{"formula": "Pca2_1 HfO2:(Al,Si) with 6.25% Al and 3.12% Si on the cation sublattice and 1.56% charge-compensating V_O on the O sublattice", "case": "mechanically free, single SQS configuration Hf29Al2SiO63, uniform polarization flip, spacer layers turn polar and polar layers turn into spacers", "xc": "r2SCAN", "remark": "not checked against measurements; the saddle didn't fully converge", "switching barrier [meV per formula unit]": 35.1}